- InGaZnO4 in P2/m, Li on Zn's site next to N on O's site, Ga and Zn ordered in rows, charge -1, spin 1/2, on the O site with 2 Ga and 2 Zn at a mean 2.03 Å, about Cs symmetry, nucleus: O with 2 Ga at 1.85 to 2.09 Å, 1 Zn at 1.95 Å and 1 Li at 1.99 Å, 2.78 Å from the atom with the most spin, mean of 2 alike: DD-PBE0 on HSE06 geometries ¹⁷O A_iso -12.5 MHz, ¹⁷O dipolar hyperfine coupling T (A∥ = a_iso + 2T) -4.49 MHz, oxygen-17 quadrupole coupling constant (QCC) -3.17 MHz, ∫(ρ↑ − ρ↓) dV over the atom's Voronoi cell 0.024 electrons
- monoclinic HfO2, P-on-O substitution, charge 0, spin 1/2, on the O site with 3 Hf at a mean 2.08 Å, about C1 symmetry, nucleus: O with 3 Hf at 2.02 to 2.25 Å, 2.63 Å from the atom with the most spin: r2SCAN on HSE06 geometries (remark: this charge is never the stable one; in a test radical the isotropic part was over 25% off the all-electron value) ¹⁷O A_iso -19.5 MHz, ¹⁷O dipolar hyperfine coupling T (A∥ = a_iso + 2T) -10.3 MHz
- alpha-Al2O3 in R-3c, C-on-Al substitution, charge 0, spin 1/2, about C3 symmetry, nucleus: O with 4 Al at 1.85 to 2.00 Å, 3.86 Å from the atom with the most spin, mean of 3 alike: DD-PBE0 on HSE06 geometries ¹⁷O A_iso -6.25 MHz, ¹⁷O dipolar hyperfine coupling T (A∥ = a_iso + 2T) -0.75 MHz, oxygen-17 quadrupole coupling constant (QCC) 2.64 MHz, ∫(ρ↑ − ρ↓) dV over the atom's Voronoi cell 0.004 electrons
- α-quartz SiO2, Si interstitial, charge +3, spin 1/2, about C1 symmetry, nucleus: O with 2 Si at 1.62 to 1.65 Å, 2.53 Å from the atom with the most spin: r2SCAN on HSE06 geometries (remark: this charge is never the stable one; in a test radical the isotropic part was over 25% off the all-electron value) ¹⁷O A_iso -110 MHz, ¹⁷O dipolar hyperfine coupling T (A∥ = a_iso + 2T) -13.3 MHz
- β-Ga2O3 in C2/m, Ge on Ga's site next to a vacancy of Ga, charge 0, spin 1, on the Ga site with 4 O at a mean 1.84 Å and the Ga site with 4 O at a mean 1.84 Å, about C2h symmetry, nucleus: O with 2 Ga at 1.98 Å, with the most spin, mean of 2 alike: hybrid DFT (HSE06) ¹⁷O A_iso -23.3 MHz, ¹⁷O dipolar hyperfine coupling T (A∥ = a_iso + 2T) -67.9 MHz, oxygen-17 quadrupole coupling constant (QCC) -14.8 MHz, electric field gradient asymmetry parameter 0.30, ∫(ρ↑ − ρ↓) dV over the atom's Voronoi cell 0.936 electrons, net s-electron spin within the atom's projector augmented-wave sphere 0.013 electrons
- wurtzite ZnO in P63mc, Co on Zn's site, charge 0, spin 3/2, about C3v symmetry, nucleus: O with 4 Zn at 1.97 to 1.98 Å, 4.98 Å from the atom with the most spin, mean of 9 alike: hybrid DFT (HSE06) ¹⁷O A_iso -0.40 MHz, ¹⁷O dipolar hyperfine coupling T (A∥ = a_iso + 2T) -0.14 MHz, oxygen-17 quadrupole coupling constant (QCC) 0.07 MHz, ∫(ρ↑ − ρ↓) dV over the atom's Voronoi cell 0.001 electrons, p-orbital spin population in the atom's PAW sphere 0.001 electrons
- cubic Y2O3, O interstitial, charge -1, spin 1/2, about C1 symmetry, nucleus: O with 4 Y at 2.26 to 2.46 Å and 1 O at 2.29 Å, part of the defect and with the most spin: hybrid DFT (HSE06) (remark: this charge is never the stable one) ¹⁷O A_iso -45.6 MHz, ¹⁷O dipolar hyperfine coupling T (A∥ = a_iso + 2T) -103 MHz, oxygen-17 quadrupole coupling constant (QCC) -12.7 MHz, electric field gradient asymmetry parameter 0.08, ∫(ρ↑ − ρ↓) dV over the atom's Voronoi cell 0.668 electrons, net s-electron spin within the atom's projector augmented-wave sphere 0.010 electrons
- 3C-SiC in F-43m, O on C's site next to a vacancy of C, 3C polytype, charge +1, spin 1/2, about Cs symmetry, nucleus: O with 3 Si at 1.84 to 1.85 Å, part of the defect, 3.72 Å from the atom with the most spin: PBEsol on HSE06 geometries ¹⁷O A_iso 2.67 MHz, ¹⁷O dipolar hyperfine coupling T (A∥ = a_iso + 2T) 0.08 MHz, oxygen-17 quadrupole coupling constant (QCC) 6.12 MHz, ∫(ρ↑ − ρ↓) dV over the atom's Voronoi cell -0.001 electrons